Simulation summary

Q: What does DFT-HSE06 give for GdCrVO6 [Cc]?
A: The calculated smallest direct gap is 2.45 eV.

Task: estimate the GW (G₀W₀@r2SCAN) result for CaV3O8 [C2/m].
Answer: calculated smallest direct gap 1.63 eV, calculated Eg^SOC 1.53 eV, energy separation between the spin-up and spin-down valence band maxima 1.87 eV, magnitude of the conduction-band-edge exchange splitting 0.46 eV, spectral weight of the quasiparticle peak at the VBM 0.68 and Z factor at the conduction band edge 0.70